DFT results

Task: estimate the r2SCAN result for a neutral Sr vacancy in Sr2Ag3In6 (P31m) (33-atom cell).
Answer: density of states within about 0.4 eV of the Fermi level 0.403 states/eV per atom

Q: What does r2SCAN+SOC give for a neutral Ca vacancy (VCa) in calcium copper gallium silicide (Ca2Cu4GaSi3) (P-4m2, #115) (30-atom host supercell)?
A: The density of states within about 0.4 eV of the Fermi level is 0.402 states/eV per atom.

Q: What does PET-OMAD-S (machine-learned potential) give for a (100)-oriented surface of Sr2PtZn intermetallic (P2_1/m, #11) (d_slab = 5.8 Å)?
A: The surface energy is 0.4 J/m2.

Task: estimate the vdW-DF-C09 result for a (010)-oriented surface of strontium calcium mercury phosphide (SrCaHgP2) (Cmc2_1, #36) (d_slab = 8.3 Å).
Answer: calculated band gap 0.8 eV

Task: estimate the r2SCAN result for the (100) surface of BaScSi (P4/nmm) (9.5 Å film).
Answer: work function 2.8 eV

Q: What does r2SCAN+rVV10 give for a neutral Sb vacancy (VSb) (8-fold site) in lanthanum zirconium antimonide (La3ZrSb5) (P6_3/mcm, #193) (36-atom host supercell)?
A: The density of states within about 0.4 eV of the Fermi level is 0.328 states/eV per atom.

Task: estimate the r2SCAN result for As-site P (PAs) (4-fold site) in lanthanum iridium rhodium arsenide (LaIrRhAs2) (Cmme, #67) (1/12 substitution).
Answer: substitution energy -0.7 eV

Q: What does PBEsol give for a neutral Sn vacancy (VSn) (4-fold site) in Sr2Ir4ZnSn3 intermetallic (P-4m2, #115) (30-atom cell, μi = μi(pure element))?
A: The formation energy is 2.5 eV.